V_Si near the SiO2/Si(111) interface, 3.8 Å into the Si from interface 2, Si coordination 4
functional: HISS
remark: one site in one model; a metastable level in HSE06; the defect moves or rebonds away from this site; a nearby site is lower; a lower state of another sort isn't counted; the same calculation in HSE06 missed its lab check
transition level above valence band of Si (+2/+1): 1.17 eV

(111) surface of germanium with every outermost atom terminated by a single hydrogen atom, etch step (*Ge)SiH2F + HF(g) → *GeH + SiH2F2(g) (HF breaking the last Si-Ge back bond), simulation cell of 1.25 nm²
functional: r2SCAN+rVV10
change in the cell's outward dipole (at the transition state, from the surface before the step): -0.05 e Å
Hirshfeld charge of the reacting Ge atom (at the transition state): 0.02 e
Hirshfeld charge of the reacting Si atom (at the transition state): 0.37 e
Hirshfeld charge of the reacting F atom (at the transition state): -0.17 e
Hirshfeld charge of the reacting H atom (at the transition state): 0.03 e
change in the cell's outward dipole (after the step, with any gaseous product gone, from the surface before the step): 0.07 e Å

one silver atom incorporated substitutionally on the tantalum sublattice 3.3 Å beneath the epsilon-TaN(10-11) surface terminated by nitrogen
functional: RPBE on rescaled rev-vdW-DF2 geometries
remark: the same calculation in rev-vdW-DF2 missed its lab check on pure metals
substitution energy (Ag taken from solid Ag, Ta returned to solid Ta): 4.61 eV

amorphous In-Zn oxide (In:Zn = 5:1), In atom (bonded to 5 O and 1 H; to 5 O without the defect; 2.02 Å from the defect) at an O vacancy holding one H (charge -1; as H on metal; the missing O was bonded to 3 In; nearest metals In at 1.7 Å, In at 2.0 Å, In at 2.3 Å, In at 2.9 Å and Zn at 3.4 Å)
functional: r²SCAN
remark: not checked against measurements; a learned potential made the glass; the structure isn't a minimum in HSE06; it may ionize in a larger cell; metals trap two of the electrons, and in HSE06 such forms are almost never as stable as charge +1; without the cell's charged background, about 0.2 eV higher per unit of positive charge; with the core hole its sign may differ
initial-state In 1s binding-energy shift (relative to its element's mean in the defect-free film): 0.49 eV
initial-state In 1s binding-energy shift (relative to the same atom without the defect): 0.11 eV

reaction Rh(Me-amd)(CO)2* → Rh(Me-amd)(CO)* + CO* on Rh(111) precovered with 7.6 CO per nm², 1.57 nm² cell, Me-amd: N,N'-dimethylacetamidinate
functional: RPBE//rev-vdW-DF2
remark: the reactant is unbound in this method, so this means little; the top lies below the separated reactants or products
activation barrier from the adsorbed reactant: -0.33 eV

Al on Si's site with added H near the interface of SiO2 on the polar faces of 4H-SiC, 0.6 Å into the 4H-SiC from interface 1, the Si face, (0001), of 4H-SiC against SiO2
functional: HSE06
remark: one site in one model; its depth differs with its charge; not checked against measurements
passivation reaction energy (negative if exothermic) exchanging atoms with H2 molecules (Fermi level at mid-gap of 4H-SiC): -0.22 eV

gas-phase ionizing electron–TeH(NiPr2) collision yielding TeH + NiPr2⁺ + 2e (fragment ion rearranged)
functional: CCSD(T)//ωB97X-D3(BJ)
remark: not checked against measurements
thermochemical threshold energy at 0 K: 6.31 eV

Nb4N3 (space group I4/mmm), B trapped at a vacancy of Nb, the lowest of the inequivalent Nb sites, B next to 5 Nb, including the vacancy's formation, B taken from α-rhombohedral B, removed Nb referred to the pure element
functional: r²SCAN
remark: not checked against measurements; a site further from the vacancy may bind it more
solution energy (without zero-point energy): 0.83 eV

In-Ga-Zn oxide (amorphous, 5:1:3 metal atomic ratio), In atom (bonded to 6 O; 3.64 Å from the defect) at an O vacancy (charge +2; the missing O was bonded to 1 In, 1 Ga and 1 Zn; nearest metals Ga at 1.8 Å, Zn at 2.1 Å, In at 2.4 Å, Zn at 3.3 Å and In at 3.4 Å)
functional: r²SCAN
remark: not checked against measurements; a learned potential made the glass; without the cell's charged background, about 0.2 eV higher per unit of positive charge; with the core hole its sign may differ
initial-state In 1s binding-energy shift (relative to its element's mean in the defect-free film): -0.43 eV
initial-state In 1s binding-energy shift (relative to the same atom without the defect): 0.04 eV

amorphous SiO2 bearing 4.1 OH groups per square nanometer, surface O atom (bonded to H and Si, and to Zr of the adsorbate; 0.6 Å below the adsorbate-free surface's top heavy atom) beside the adsorbed product of the step O-H* + (O)2Zr(NMe2)2* → (O)3Zr(NMe2)* + HNMe2 (earlier: Zr(NMe2)4 binds at O-H and loses NMe2 as HNMe2, then the grafted group loses NMe2 as HNMe2 to another O-H), adsorbed at a surface density of 0.69 × 10¹⁴ per cm²
functional: r2SCAN ΔSCF on r2SCAN+rVV10 geometries
remark: its lab check passed, but had no case like this; one small patch, and a learned potential made the glass; the surface is metastable, as it has a lower form; the product may have lower forms
core-level O 1s binding energy (from the vacuum level of the adsorbate-free surface, calibrated to one measured line): 539.21 eV
core-level O 1s binding-energy shift (relative to the substrate's own line): 1.00 eV
initial-state part of the O 1s shift (relative to the substrate's own line): 0.77 eV
final-state (screening) part of the O 1s shift (relative to the substrate's own line): 0.23 eV

(111) face of bare nickel, ordered monolayer of the phosphonic acid C11H23O3P (R-PO(OH)2 → RPO3H* + ½ H2, R = undec-10-enyl), surface density 3.21 molecules per nm², 1 in each cell
functional: optB88-vdW on rev-vdW-DF2 geometries
remark: not checked against measurements
reaction energy per molecule (from the uncoated surface and the gas, negative if favourable): -2.74 eV

TiN(100) surface with one Ti atom 0.2 Å below it replaced by B, relaxed B position: off-site
functional: rev-vdW-DF2
remark: run without spin, though it may be magnetic
distance from B to the nearest Ti: 2.37 Å